A surface Al atom (bonded to 3 N; 2.1 Å below the adsorbate-free surface's top heavy atom) beside intact adsorbed pyridine on (0001) surface of AlN with three fluorine atoms for every four outermost aluminum atoms (adsorbate coverage of 1.00 per nm²) was studied in HSE06 ΔSCF on r2SCAN+rVV10 geometries (remark: its lab check passed, but had no case like this; the slab has an unscreened polarization field; the slab's own field lowers the top's lines by roughly 0.55 eV against the substrate's; its calibration, in a metal, may not carry over; a bond of the surface opens), where its Al 2p3/2 core ionization energy (relative to the vacuum level of the surface with no adsorbate, calibrated using one experimental peak) equals 80.65 eV.
Within PBEsol ΔSCF on r2SCAN+rVV10 geometries, a surface Al atom (bonded to 2 F and 2 O, and to N of the adsorbate; 0.8 Å below the adsorbate-free surface's top heavy atom) beside intact adsorbed SiMe2(NMe2)2 on a-Al2O3 with F coverage of 7.2 nm⁻² (adsorbate coverage of 0.90 per nm²) (remark: its lab check passed, but had no case like this; one small patch, and a learned potential made the glass; the surface is metastable, as it has a lower form; its calibration, in a metal, may not carry over) is found to have an Al 2p3/2 core ionization energy (relative to the vacuum level of the surface with no adsorbate, calibrated using one experimental peak) of 80.93 eV.